At the r2SCAN meta-GGA level, HfZn [Pm-3m] shows a shear modulus of 55 GPa and a Young's modulus of 143 GPa.

At the DFT (PBE) level, tetragonal lutetium oxide chloride [P4/nmm, #129] shows a volume of 20 Å³/atom.